Simulation summary

Formula  Case  Functional  Remark  Ti 2p3/2 relative binding energy (substrate line set to zero) [eV]
bare TiN(111), ending in Ti  surface Ti atom (bonded to 6 N; 2.3 Å below the surface's top heavy atom; one of 12 alike)  PBEsol ΔSCF on r2SCAN+rVV10 geometries  its lab check passed, but had no case like this  -0.07
clean C54 TiSi2(001) surface  surface Ti atom (bonded to H and 8 Si, and to C and Al of the adsorbate; 0.1 Å above the adsorbate-free surface's top heavy atom) beside intact adsorbed AlMe3, at a coverage of 0.64/nm²  RPBE ΔSCF on r2SCAN+rVV10 geometries  its lab check passed, but had no case like this; the thin slab distorts; the surface is metastable, as it has a lower form; a bond of the surface opens  0.64